Simulation summary

O vacancy in the vicinity of the a-SiO2/a-Al2O3 interface, 1.2 Å into the amorphous Al2O3 from interface 1, total charge 0, reaction: the O vacancy + H2 → 2 H on its cations / hybrid DFT (HSE06) (remark: one path at one site in one model; not checked against measurements) / forward activation energy 0.33 eV / energy of the transition state relative to the final state 2.68 eV / ΔE = E_final − E_initial -2.36 eV
a regular Al-Sn bond near the interface of amorphous Al2O3 on SnO(001), 0.7 Å into the SnO from interface 1, total charge 0, reaction: Al-Sn + H2O → Al-OH + H-Sn / HSE06+D3(BJ) (remark: one path at one site in one model; an end point may not be fully relaxed; the reactants have a lower arrangement; not checked against measurements) / forward activation energy 1.93 eV / ΔE = E_final − E_initial 0.51 eV
dangling bond of Ge3≡Ge• type near the Ge(001)/GeO2 interface, 1.5 Å into the Ge from interface 2, total charge 0, reaction: Ge-H → H in one of that atom's back bonds / hybrid DFT (HSE06) (remark: one path at one site in one model; the bonds that change differ from those named; not checked against measurements) / forward activation energy 1.10 eV / energy of the transition state relative to the final state 0.42 eV / ΔE = E_final − E_initial 0.69 eV
near-interface C dangling bond with three Si back-bonds at SiO2 on both polar faces of 4H-SiC, in model 4, 0.8 Å into the 4H-SiC from interface 2, the C face, (000-1), of 4H-SiC against SiO2, total charge 0, reaction: C• + H2 → C-H + H / DFT (r2SCAN) (remark: one path at one site in one model; the same calculation in HSE06 missed its lab check) / forward activation energy 0.12 eV
a Si dangling bond (backed by two Si and one Ge) near the interface of SiO2 on Si0.5Ge0.5(001) strained to Si, 0.8 Å into the Si0.5Ge0.5 from interface 2, total charge 0, reaction: Si• + H2O → Si-OH + H / HISS (remark: one path at one site in one model; the bonds that change differ from those named; the released atom ends up bonded, not free; an end point may not be fully relaxed; not checked against measurements) / forward activation energy 1.22 eV / energy of the transition state relative to the final state 1.68 eV / ΔE = E_final − E_initial -0.45 eV
Si2N2O on a Si(001) substrate, Si dangling bond (backed by three Si, a centre of the Pb family) near the interface, 0.8 Å into the Si from interface 1, total charge +1, reaction: Si-H + H on an anion → bare Si + H2 / DFT (r2SCAN) (remark: one path at one site in one model; the same calculation in HSE06 missed its lab check) / forward activation energy 0.45 eV / energy of the transition state relative to the final state 0.38 eV / ΔE = E_final − E_initial 0.07 eV
O vacancy in the vicinity of the a-SiO2/a-HfO2 interface, 5.5 Å into the amorphous HfO2 from interface 1, total charge 0, reaction: the O vacancy + H2 → 2 H on its cations / HISS (remark: one path at one site in one model; not checked against measurements) / forward activation energy 0.14 eV / energy of the transition state relative to the final state 2.43 eV / ΔE = E_final − E_initial -2.29 eV
vacant O site near the amorphous HfO2/monolayer MoS2 interface, 1.1 Å into the amorphous HfO2 from interface 1, total charge +2, reaction: H in the O vacancy + H on a nearby anion → the vacancy + H2 / HISS (remark: one path at one site in one model; may include a change elsewhere in the stack; the reactants have a lower arrangement; not checked against measurements) / forward activation energy 1.27 eV / ΔE = E_final − E_initial 0.00 eV
host O atom near the interface of a-SiO2 on a-InGaZnO4 (model 2), 1.8 Å into the amorphous SiO2 from interface 2, total charge +1, reaction: O-H → H on another O, sought towards the channel's middle / hybrid DFT (HSE06) (remark: one path at one site in one model; not checked against measurements) / forward activation energy 0.79 eV / energy of the transition state relative to the final state 0.03 eV / ΔE = E_final − E_initial 0.75 eV
trivalent silicon center bonded to two Si and one Ge near the boundary between nitrided SiO2 and Si0.75Ge0.25(110) biaxially strained to match silicon, 0.9 Å into the Si0.75Ge0.25 from interface 2, total charge 0, reaction: Si• + H2 → Si-H + H / HISS (remark: one path at one site in one model; the released atom ends up bonded, not free; the same calculation in HSE06 missed its lab check) / forward activation energy 1.17 eV / energy of the transition state relative to the final state 0.89 eV / ΔE = E_final − E_initial 0.27 eV
a C dangling bond (backed by three Si) near the interface of Al2O3 on 4H-SiC(0001), 1.0 Å into the 4H-SiC from interface 2, the C face, (000-1), of 4H-SiC against Al2O3, total charge +1, reaction: among the atoms of C-H + H on an anion, a step that breaks C-H, O-Al and O-H and forms C-H, O-H and Al-O / DFT (r2SCAN) (remark: one path at one site in one model; a more direct path may be much lower; not checked against measurements) / forward activation energy 1.61 eV / energy of the transition state relative to the final state 1.13 eV
an N dangling bond (backed by three Ga) near the interface of Al2O3 on GaN(0001), 1.1 Å into the GaN from interface 2, the N face, (000-1), of GaN against Al2O3, total charge 0, reaction: N-H + H′2 → N-H′ + HH′ / RPBE (remark: one path at one site in one model; not checked against measurements) / forward activation energy 1.76 eV / energy of the transition state relative to the final state 1.76 eV / ΔE = E_final − E_initial 0.00 eV
Si DB (back bonds: 2 Ge, 1 O) near the HfO2/SiO2/Si0.75Ge0.25(001) interface (Si0.75Ge0.25 pseudomorphic to Si), 0.4 Å into the Si0.75Ge0.25 from interface 4, the lower (001) face of Si0.75Ge0.25 against SiO2, total charge 0, reaction: Si-H + NH3 → Si-NH2 + H2 / r2SCAN+rVV10 (remark: one path at one site in one model; not checked against measurements) / forward activation energy 2.77 eV
N dangling bond (backed by two Si and one Ga) near the interface of Si3N4 on the polar faces of Al0.25Ga0.75N, 1.4 Å into the amorphous Si3N4 from interface 1, the metal face, (0001), of Al0.25Ga0.75N against Si3N4, total charge +1, reaction: N-H + H on an anion → bare N + H2 / hybrid DFT (HSE06) (remark: one path at one site in one model; a lower spin state wasn't relaxed; not checked against measurements) / forward activation energy 5.21 eV / energy of the transition state relative to the final state 0.22 eV / ΔE = E_final − E_initial 4.99 eV
a regular O atom near the interface of amorphous Al2O3 on amorphous InGaZn4O7, 6.4 Å into the amorphous InGaZn4O7 from interface 1, total charge +1, reaction: O-H → H on another O, sought towards the channel's middle / hybrid DFT (HSE06) (remark: one path at one site in one model; not checked against measurements) / forward activation energy 0.56 eV
O vacancy in the vicinity of the a-SiO2/a-Y2O3 interface, 1.3 Å into the amorphous Y2O3 from interface 1, total charge +1, reaction: H in the O vacancy → the vacancy + H on a nearby anion / HISS (remark: one path at one site in one model; not checked against measurements) / forward activation energy 2.96 eV / energy of the transition state relative to the final state 0.21 eV / ΔE = E_final − E_initial 2.75 eV